compound; functional; remark; result
one Rh_N substitutional defect at 4.3 Å depth under the TiN(100) surface; rev-vdW-DF2; this method missed its lab check on pure metals; substitution energy (Rh taken from solid Rh, N returned to gaseous NH3 minus 3/2 H2) 6.27 eV
Zr_Co defect 3.0 Å beneath the Co/Si-terminated (100) surface of CoSi; RPBE on rescaled rev-vdW-DF2 geometries; "the same calculation in rev-vdW-DF2 missed its lab check on pure metals; the clean slab may be magnetic"; substitution energy (Zr taken from solid Zr, Co returned to ferromagnetic solid Co) 1.68 eV
Pd_Mo in MoSi₂(101̄1) (hexagonal, Si termination, site depth 4.6 Å); r2SCAN+rVV10 on rescaled rev-vdW-DF2 geometries; the same calculation in rev-vdW-DF2 missed its lab check on pure metals; substitution energy (Pd taken from solid Pd, Mo returned to solid Mo) 1.54 eV
Al in place of one Ta atom 0.6 Å below the N-terminated ε-TaN(10-11) surface; BEEF-vdW on rescaled rev-vdW-DF2 geometries; the same calculation in rev-vdW-DF2 missed its lab check on pure metals; "substitution energy (Al taken from solid Al, Ta returned to solid Ta) 0.24 eV; segregation energy (from the like site 3.7 Å deep, negative if this site is favored) -1.50 eV"
Mo_Al defect 4.2 Å beneath the Al/Ru-terminated (110) surface of RuAl; RPBE on rescaled rev-vdW-DF2 geometries; the same calculation in rev-vdW-DF2 missed its lab check on pure metals; substitution energy (Mo taken from solid Mo, Al returned to solid Al) 0.57 eV
substitutional Br on one Al site 5.7 Å below the Al-terminated NiAl(100) surface; BEEF-vdW on rescaled rev-vdW-DF2 geometries; "the same calculation in rev-vdW-DF2 missed its lab check on pure metals; the clean slab may be magnetic"; substitution energy (Br taken from gaseous HBr minus ½ H2, Al returned to solid Al) 4.66 eV